First-principles data

formula & symmetry & system & functional & remark & result \\
\hline
monoclinic ZrO2 & P21/c & C on O's site next to Ta on Zr's site & hybrid DFT (HSE06) & - & total magnetic moment in charge state +5 0 Bohr magnetons; total magnetic moment in charge state -1 0 Bohr magnetons \\
HfP2S6 & Fdd2 & S vacancy, site 16b at 0.01 0.22 0.99 & r²SCAN+rVV10 with HSE06 band edges & further charges may be stable; From another starting structure this defect rearranged the whole cell, so a lower form exists, its energies are upper limits, and its levels may be wrong & (+/0) CTL above the VBM 0.17 eV; (+/0) CTL below the CBM 3.07 eV \\
Al$_{2}$BeN$_{4}$Si & I-42m, No. 121 & magnesium-for-aluminum substitution (Mg$_{\mathrm{Al}}$) & r²SCAN with HSE06 band edges & further charges may be stable & zero-phonon energy for electron capture at a centre of charge 0 3.35 eV; reorganisation energy λ for electron capture by a centre of charge 0 0.68 eV; average vibrational quantum for electron capture by a centre of charge 0 89 meV; lower bound to the Huang-Rhys S factor for electron capture at a centre in charge state 0 7.7; classical barrier for nonradiative electron capture in the 0 charge state 2.60 eV; peak photon energy emitted if electron capture by the 0 charge state is radiative 2.67 eV \\
beta-strontium cyanamide(01-12) & - & outermost layer N, subsurface SrC, from the bulk band edges & hybrid DFT (HSE06) & - & IP 5.2 eV \\
Ti3P-type GeLa$_{3}$(001) & P4$_{2}$/n, No. 86 & outermost layer LaGe, subsurface La & DFT (r2SCAN) & - & electron work function 3.2 eV \\
AgSe$_{2}$Tm & P2$_{1}$2$_{1}$2$_{1}$, No. 19 & vacancy on the thulium sublattice (V$_{\mathrm{Tm}}$), in the growth that favours it most & r²SCAN with HSE06 band edges & further charges may be stable & ΔE$_{f}$(q = +1) with the Fermi energy at the VBM 2.36 eV; ΔE$_{f}$(q = -1) with the Fermi energy at the VBM 2.43 eV; ΔE$_{f}$(q = -3) with the Fermi energy at the VBM 2.76 eV \\
INaO$_{6}$Pb$_{2}$(10-1) & P2$_{1}$/c, No. 14 & outermost layer O, subsurface O and O, from the bulk band edges & DFT (r2SCAN) & - & IP 6.0 eV \\
CuF$_{6}$Sn(10-1) & P-1, No. 2 & outermost layer a half layer of F, subsurface 2 F and CuSn, from the bulk band edges & DFT (r2SCAN) & - & conduction band minimum below the vacuum level 6.9 eV \\